1. VAu7 [No. 225], (331)-oriented surface: r2SCAN+rVV10 surface energy γ 1.40 J/m²
2. Sr3Mg2In9 [No. 71], (001)-oriented surface: r2SCAN surface energy γ 0.63 J/m²
3. Ni5Pd7 [No. 12], (30-2)-oriented surface: r2SCAN surface energy γ 1.62 J/m²
4. ordered Sc0.5In0.5N [No. 33], (110)-oriented surface: r2SCAN surface energy γ 1.59 J/m²
5. AgCdInS3 [No. 8], (100)-oriented surface: r2SCAN+rVV10 (remark: may be polar) surface energy γ 0.66 J/m²
6. Cu8In7RhSe8S8 [No. 5], (24-1)-oriented surface: r2SCAN surface energy γ 0.49 J/m²
7. TaWB [No. 63], (151)-oriented surface: r2SCAN surface energy γ 3.68 J/m²
8. CaSc2O4 [No. 227], (100)-oriented surface: r2SCAN+U+rVV10 (remark: may be polar) surface energy γ 1.92 J/m²
9. V2Cr3Si3 [No. 72], (310)-oriented surface: r2SCAN surface energy γ 2.33 J/m²
10. SrAu2Bi4 [No. 136], (310)-oriented surface: r2SCAN+rVV10 surface energy γ 0.51 J/m²
11. ordered CdTe0.75S0.25 [No. 25], (122)-oriented surface: r2SCAN+rVV10 surface energy γ 0.39 J/m²
12. Ta8Sn [No. 139], (210)-oriented surface: r2SCAN surface energy γ 2.29 J/m²
13. HfNb2Re [No. 71], (011)-oriented surface: r2SCAN surface energy γ 2.62 J/m²
14. ordered Ga1.75Al0.25Se5 [No. 8], (100)-oriented surface: r2SCAN+rVV10 surface energy γ 0.20 J/m²
15. orthorhombic TiNiSi [Pnma], (201) surface, no spin: r2SCAN surface energy γ 2.62 J/m²
16. HgO [I4/mmm], (213) surface: r2SCAN surface energy γ 0.16 J/m²
17. Ti3V2Si3 [P63/mcm], (11-22) surface: r2SCAN surface energy γ 2.38 J/m²
18. PrCuGe2 [No. 63], (111)-oriented surface: r2SCAN surface energy γ 0.96 J/m²
19. A15 Ti3Pt, (321)-oriented surface: r2SCAN+rVV10 surface energy γ 2.48 J/m²
20. Zr2IrAl3 [No. 166], (10-14)-oriented surface: r2SCAN surface energy γ 2.08 J/m²
21. Ca7AlRu16O48 [No. 8], (010)-oriented surface: r2SCAN (remark: perhaps lowered by a distortion) surface energy γ 1.36 J/m²
22. Mn6AlSi [No. 123], (100)-oriented surface: r2SCAN surface energy γ 1.98 J/m²
23. La3PtSn [Pnma], (102) surface: r2SCAN surface energy γ 0.88 J/m²
24. Sr2Cu3Sn5 [No. 72], (101)-oriented surface: r2SCAN surface energy γ 0.61 J/m²